We ran r2SCAN+rVV10 on C₄H₁₄ClErO₉ [C2/c] (remark: 4f levels left out) and found that its computed energy band gap is 5.66 eV.
When La2Ir4GeSb3 [P-4m2] is calculated with r2SCAN, the computed energy band gap is 0.00 eV.
When Cs₂Tm₂HfS₆ [C2/m] is calculated with HSE06 (remark: 4f levels left out), the computed energy band gap is 2.90 eV.
We ran HSE06 on Cs₂LiBiF₆ [Fm3̄m] and found that its computed energy band gap is 6.27 eV.
When PaTiI6 [P-31m] is calculated with r2SCAN+U+rVV10, the computed energy band gap is 0.96 eV.
When Dy2GeI2 [P-3m1] is calculated with HSE06 (remark: 4f levels left out), the computed energy band gap is 0.44 eV.
We ran HSE06 on Mo₅N₆ [P6₃/mcm] and found that its computed energy band gap is 0.00 eV.
We ran HSE06 on Fr4KBr5 [I4/m] and found that its computed energy band gap is 5.03 eV.
When TiPS [Immm] is calculated with r2SCAN, the computed energy band gap is 0.00 eV.
When K₂AgCeCl₈ [P1̄] is calculated with HSE06, the computed energy band gap is 1.65 eV.
When Rb2GdYO4 [P-3m1] is calculated with HSE06, the computed energy band gap is 5.20 eV.
When MnSbSe [P2₁/c] is calculated with HSE06, the computed energy band gap is 0.00 eV.
We ran HSE06 on Li₄CrW₃O₁₂ [P1] and found that its computed energy band gap is 1.06 eV.
When Rb2KUSe4 [P2/m] is calculated with HSE06, the computed energy band gap is 1.68 eV.
We ran HSE06 on Sr₇Ir₄O₁₉ [P1̄] and found that its computed energy band gap is 1.89 eV.
We ran GW (G0W0 from r2SCAN) on VO(AsO4) [Pnma] and found that its computed energy band gap is 3.96 eV.
When BaNdAgS₃ [Cmcm] is calculated with r2SCAN+rVV10 (remark: 4f levels left out), the computed energy band gap is 1.86 eV.
We ran r2SCAN on Am6TeO12 [R-3] and found that its computed energy band gap is 0.05 eV.
We ran HSE06 on HoCrO₄ [I4₁22] (remark: 4f levels left out) and found that its computed energy band gap is 1.96 eV.
We ran r2SCAN on AgSb [P1̄] and found that its computed energy band gap is 0.00 eV.
We ran HSE06 on Li₄PtHgGe₂ [P4̄m2] and found that its computed energy band gap is 0.00 eV.
We ran HSE06 on Y4CSeS2 [P2/m] and found that its computed energy band gap is 0.00 eV.
We ran r2SCAN+rVV10 on (C4H10N2)(C6H6O2) [P-1] and found that its computed energy band gap is 3.32 eV.
We ran HSE06 on LaSc(PO4)2 [P-3m1] and found that its computed energy band gap is 5.86 eV.